First-principles data

Calculations on trigonal ordered LiGaS0.5Se1.5 (space group P3m1) with PBE+D3(BJ) (remark: doubtful) yield a D(E) averaged from about 0.2 eV below to about 0.2 eV above EF of 0.135 states/eV per atom. Calculations on CoNiCu2 (space group P4mm) with LDA yield a D(E) averaged from about 0.2 eV below to about 0.2 eV above EF of 0.749 states/eV per atom, a Fermi-surface average of vF of 3.321 10⁵ m/s, a degree of spin polarisation around EF of -46.80 % and a largest atomic spin magnetic moment of 1.419 μB. Calculations on hexagonal zirconium trichloride (space group P63/mcm) (-0.8% (0001) biaxial strain) with rev-vdW-DF2 (remark: doubtful: the k-points may have missed a band edge, or a crossing of bands) yield a D(E) averaged from about 0.2 eV below to about 0.2 eV above EF of 0.265 states/eV per atom. With rSCAN, we obtain for a nanosheet of WTaSe4 (uniaxial strain of +2% in the sheet plane, transverse to the shortest primitive vector) a D(E) averaged from about 0.2 eV below to about 0.2 eV above EF of 0.471 states/eV per atom. Calculations on CoPd3Ni2 (space group Amm2) (+3% biaxial strain in the (001) plane) with PBE yield a D(E) averaged from about 0.2 eV below to about 0.2 eV above EF of 1.476 states/eV per atom, a degree of spin polarisation around EF of -78.30 %, a largest atomic spin magnetic moment of 2.063 μB, a total energy per atom referenced to zero strain of 18.27 meV/atom and an average of the two in-plane principal stresses (tension taken as positive) of 7.136 GPa. Calculations on orthorhombic ordered Hf0.5Ti0.5GeSi (space group F222) with PBEsol yield a D(E) averaged from about 0.2 eV below to about 0.2 eV above EF of 0.347 states/eV per atom. With PBE, we obtain for tetragonal ScLaSb (space group I4/mmm) a D(E) averaged from about 0.2 eV below to about 0.2 eV above EF of 1.475 states/eV per atom. Calculations on orthorhombic CrNbTaC3 (space group Imm2) (in the unit cell of TaNbWC3) with PBEsol yield a D(E) averaged from about 0.2 eV below to about 0.2 eV above EF of 0.390 states/eV per atom, a degree of spin polarisation around EF of 19.55 %, a largest atomic spin magnetic moment of 2.113 μB, a directionally averaged bare plasma frequency of 4.469 eV and an orientation-averaged ρλ product of 14.43 10⁻¹⁶ Ω m².